Crystal	Case	Method	Remark	0 K thermochemical threshold energy [eV]
gas-phase dissociative ionization e⁻ + Co(MeCp)(chd) → Co(chd) + MeCp⁺ + 2 e⁻	chd: 1,3-cyclohexadiene	PBE0-D3(BJ)//ωB97X-D3(BJ)	not checked against measurements; the double hybrid and the other functionals disagree; a ground state's spin is unsure	11.87